DFT results

[DFT (LDA)] trigonal AgCuAl (space group P3m1): density of states within about 0.2 eV of the Fermi energy = 0.293 states/eV per atom, mean Fermi speed = 9.460 10⁵ m/s, directionally averaged bare plasma frequency = 7.801 eV, ωp (basal plane) = 7.521 eV, ħω_p,c = 8.332 eV, directionally averaged resistivity–mean free path product = 8.841 10⁻¹⁶ Ω m²